Simulation summary

When LaYCu2 in Amm2 is calculated with DFT (r2SCAN), the occupation n_5d per La atom is 2.5, the occupied La 5d band centre relative to EF is -1.87 eV, the occupation n_4f per La atom is 0.2, the occupied La 4f band centre relative to EF is -1.56 eV, the occupation n_4d per Y atom is 2.0 and the occupied Y 4d band centre relative to EF is -1.72 eV.

We ran r²SCAN+rVV10 on Sb3As in Pmm2 and found that its occupation n_4p per As atom is 3.4 and its occupied As 4p band centre relative to EF is -3.32 eV.

We ran r²SCAN+rVV10 on TeAt in C2/m and found that its occupation n_5s per Te atom is 1.9, its occupied Te 5s band center relative to the valence band maximum is -11.22 eV, its occupation n_5p per Te atom is 3.9, its occupied Te 5p band center relative to the valence band maximum is -3.08 eV, its occupation n_6p per At atom is 5.1 and its occupied At 6p band center relative to the valence band maximum is -1.87 eV.

When IrAg2Sn8 in P-1 is calculated with DFT (r2SCAN), the occupation n_5p per Sn atom is 2.5 and the occupied Sn 5p band centre relative to EF is -3.31 eV.

We ran DFT (r2SCAN) on Sc5Pt3 in P4/ncc and found that its occupation n_3d per Sc atom is 1.8, its occupied Sc 3d band centre relative to EF is -2.20 eV, its occupation n_5d per Pt atom is 9.0 and its occupied Pt 5d band centre relative to EF is -3.96 eV.

When Na8CmSi6O18 in R-3m is calculated with DFT (r2SCAN), the occupation n_2p per O atom is 5.2 and the occupied O 2p band center relative to the valence band maximum is -2.66 eV.

We ran DFT (r2SCAN) on Sr2Pt6SbAs in Pmmn and found that its occupation n_5d per Pt atom is 9.1, its occupied Pt 5d band centre relative to EF is -3.15 eV, its occupation n_5s per Sb atom is 1.6, its occupied Sb 5s band centre relative to EF is -10.57 eV, its occupation n_5p per Sb atom is 3.5 and its occupied Sb 5p band centre relative to EF is -4.26 eV.

We ran DFT (r2SCAN) on Sc2Au2Zn15 in R-3m and found that its occupation n_3d per Sc atom is 2.3, its occupied Sc 3d band centre relative to EF is -1.62 eV, its occupation n_5d per Au atom is 9.8, its occupied Au 5d band centre relative to EF is -5.07 eV, its occupation n_3d per Zn atom is 10 and its occupied Zn 3d band centre relative to EF is -7.80 eV.